Calculated properties

At the r²SCAN level, SmRhSb (Pnma) (remark: 4f moments left out) shows a net magnetization of 0.00 μB/atom.

According to RPBE, a (1 1 1)-oriented tetragonal copper manganese arsenide surface has a RPBE-calculated hydrogen adsorption energy ΔE_H* of -0.28 eV.

At the GGA-PBE level, rock-salt indium monoselenide shows a net magnetization of 0.00 μB/atom.

At the r²SCAN+D4 level, LuOCl (P4/nmm) shows a net magnetization of 0.00 μB/atom.

According to r²SCAN+rVV10, the (101) surface of SrPdBi (Pnma) has a surface formation energy of 0.72 J m-2.

At the r²SCAN level, PrNi2Si2 (I4/mmm) shows a ΔHf of -0.80 eV/atom.

At the r²SCAN level, K2LiCuF4 (P4/mmm) shows a calculated Eg^dir of 3.40 eV.

According to r²SCAN, LaCuZnAs2 (P3m1) has a net magnetization of 0.00 μB/atom.